B3K3N3Na (space group P3)
functional: r²SCAN
magnetization M: 0.0 μB/atom

K3O4V (space group P2_13)
functional: r²SCAN
formation energy: -2.4 eV atom⁻¹

B2Ir3Sr (space group P6/mmm)
functional: r²SCAN
crystallographic density Dx: 13.84 g/cm³
ΔE vs. competing phases: 35 meV/atom
density of states at the Fermi energy: 0.17 per eV per atom

PtTiZn2 (space group Fm-3m)
functional: r2SCAN+rVV10
width of the photon-energy interval showing hyperbolic behaviour: 0.00 eV
CIELAB chroma C*ab: 17
L* colour parameter: 77
CIELAB a*: -7
CIELAB yellow-blue coordinate b*: 16
minimum plasma frequency over polarization directions: 2.76 eV

In2O5Ti (space group C2)
functional: optB86b-vdW
crystallographic density Dx: 5.61 g/cm³
measured: In2O5Ti (Pnma): density = 6280 kg/m³

CaO2Tl2 (space group R-3m)
functional: r²SCAN
clamped-ion permittivity ε∞ computed with the r2SCAN functional: 6.15

KNbO3 (space group R-3)
functional: HSE06
calculated smallest valence-to-conduction band separation at the same k-point: 5.65 eV
crystallographic density Dx: 3.92 g/cm³
ΔE vs. competing phases: -56 meV/atom
measured: KNbO3 (orthorhombic, Amm2): density = 4.617 g/cm³

MnPdGe (space group P-62m)
functional: r²SCAN
crystallographic density Dx: 8.42 g/cm³
ΔE vs. competing phases: -28 meV/atom
cohesive energy (E_coh): 4.14 eV atom⁻¹
density of states at the Fermi energy: 0.41 per eV per atom